First-principles data

r2SCAN+rVV10 predicts that LiRaSeF in P4/nmm has a density of 6.09 g/cm³, an energy above competing phases of 39 meV/atom and a cohesive energy of 4.41 eV/atom.
r2SCAN gives PtSiS in P21/c a density of 8.40 g/cm³, an energy above competing phases of 17 meV/atom and a cohesive energy of 5.25 eV/atom.
r2SCAN+rVV10 gives BaBeSi in P63/mmc a density of 4.00 g/cm³, an energy above competing phases of 127 meV/atom, a cohesive energy of 3.89 eV/atom and a states at Fermi level of 0.34 per eV per atom.
r2SCAN gives Ti3TlN in Pm-3m a density of 8.07 g/cm³, a cohesive energy of 5.05 eV/atom and a states at Fermi level of 0.43 per eV per atom.
r2SCAN+rVV10 gives Nd2SiSe in I41/amd a density of 6.05 g/cm³, an energy above competing phases of 17 meV/atom and a states at Fermi level of 0.18 per eV per atom.
r2SCAN+U predicts that Tl3CrO4 in Fmm2 has a density of 8.06 g/cm³, an energy above competing phases of 75 meV/atom and a states at Fermi level of 0.06 per eV per atom.
r2SCAN gives NaRuO3 in R-3c a density of 5.31 g/cm³ and a cohesive energy of 4.55 eV/atom.
PBE gives Mg2Hf3Ta2O13 in C2/m a density of 7.08 g/cm³, an energy above competing phases of 61 meV/atom and a cohesive energy of 7.02 eV/atom.
PBE gives Li2CaSn in Fm-3m a density of 3.43 g/cm³, an energy above competing phases of -48 meV/atom, a cohesive energy of 2.59 eV/atom and a states at Fermi level of 0.06 per eV per atom.
PBE predicts that Na5CoO4 in Pmmn has a density of 2.72 g/cm³, an energy above competing phases of 27 meV/atom, a cohesive energy of 3.53 eV/atom and a states at Fermi level of 0.85 per eV per atom.
r2SCAN+rVV10 gives RbLaO2 in R-3m a density of 5.46 g/cm³, an energy above competing phases of -106 meV/atom and a cohesive energy of 5.57 eV/atom.
r2SCAN+rVV10 gives K2Na2SiSe4 in Ccc2 a density of 3.03 g/cm³ and a cohesive energy of 3.33 eV/atom.